Computed values

formula  symmetry  case  measured  method  remark  surface energy [J/m2]
(110)-oriented intermetallic Ba2SrZn surface  P4mm, No. 99  5.7 Å film  -  vdW-DF2  doubtful: it includes the strain energy of another functional's geometry  0.31
CsPbCl2Br  P4/mbm  (101) surface, 9.4 Å film  -  optB86b-vdW  doubtful: it includes the strain energy of another functional's geometry  0.28
(110)-oriented intermetallic ZrNiBi surface  F-43m, No. 216  4.4 Å film  -  DFT (PBEsol)  -  1.20
CsNa2H3  Immm  (010) surface, 9.5 Å film  -  SevenNet-l3i5 (machine-learned potential)  -  0.20
Pd2AgZn6  P-62m  (10-10) surface, 19.2 Å film  -  hybrid DFT (HSE06)  doubtful: it includes the strain energy of another functional's geometry  1.15
(10-10)-oriented intermetallic Mg3La3Pt2Pd surface  P-62m, No. 189  19.8 Å film  -  WC  doubtful: it includes the strain energy of another functional's geometry  1.09
Ca4AuSnN2 (calcium gold tin nitride)  Amm2, No. 38  (010) facet, 8.7 Å film  -  HSEsol  doubtful: it includes the strain energy of another functional's geometry  1.19
(11-20)-oriented intermetallic CoNiCu2 surface  P-6m2, No. 187  4.9 Å film  -  HISS  doubtful: it includes the strain energy of another functional's geometry  1.07
BaNiGe2 (barium nickel germanide)  R-3m, No. 166  (11-20) facet, 8.1 Å film  -  DFT (PBEsol)  -  0.82
LaNiGe2 (lanthanum nickel germanide)  Cmcm, No. 63  (001) facet, 6.3 Å film  -  SG4  doubtful: it includes the strain energy of another functional's geometry  1.39
CeSb  Fm-3m  (110) surface, 11.1 Å film  -  PET-OMat-S (machine-learned potential)  -  0.69
CsPdTe (cesium palladium telluride)  C2/m, No. 12  (010) facet, 4.6 Å film  -  DFT-LDA  doubtful: it includes the strain energy of another functional's geometry  0.68
Sc2Ti2Sn2O (scandium titanium tin oxide)  I4/mmm, No. 139  (100) facet, 8.2 Å film  -  DFT-LDA  doubtful: it includes the strain energy of another functional's geometry  1.66
MoN2 (molybdenum nitride)  P-6m2, No. 187  (11-20) facet, 5.8 Å film  -  DFT-LDA  doubtful: it includes the strain energy of another functional's geometry  3.67
(010)-oriented intermetallic TiMo surface  Pmmn, No. 59  7.9 Å film  -  PET-OMAD-S (machine-learned potential)  -  2.69
(11-20)-oriented intermetallic Au2AgCuIn surface  R3m, No. 160  8.9 Å film  -  r2SCAN+SOC  doubtful: it includes the strain energy of another functional's geometry  0.62
(001)-oriented Mg3SSe2 surface  Immm, No. 71  11.4 Å film  -  hybrid DFT (HSE06)  -  0.69
Co3Ni2Si5 (cobalt nickel silicide)  P4/mmm, No. 123  (110) facet, 5.9 Å film  -  PET-OMat-S (machine-learned potential)  -  0.76
rock-salt InAs  Fm-3m  (110) surface, 12.0 Å film  InAs (F-43m): surface energy = 0.43 J/m² (single crystal, (110) face, indentation)  vdW-DF-cx  doubtful: it includes the strain energy of another functional's geometry  0.75
(101)-oriented intermetallic ZrNb4Mn5 surface  P4/mmm, No. 123  9.0 Å film  -  DFT (r2SCAN)  doubtful: it includes the strain energy of another functional's geometry  2.22
Mg3Y3IrPt2  P-62m  (10-10) surface, 18.9 Å film  -  DFT-LDA  doubtful: it includes the strain energy of another functional's geometry  1.53
NiCu  Pnma  (100) surface, 3.5 Å film  -  hybrid DFT (HSE06)  doubtful: it includes the strain energy of another functional's geometry  1.41
(001)-oriented intermetallic LaIrIn2 surface  Cmcm, No. 63  8.1 Å film  -  DFT (PBEsol)  -  1.21
(10-10)-oriented intermetallic YAu4Zn3 surface  R-3m, No. 166  5.1 Å film  -  N12  doubtful: it includes the strain energy of another functional's geometry  0.96